Simulation summary

Ca2Ni4AsP3 (P-4m2, tetragonal) by r2SCAN → cell volume per atom 14.8 A^3/atom
palladium titanium sulfide (PdTi2S4) (C2/m, monoclinic) by r2SCAN → cell volume per atom 17.4 A^3/atom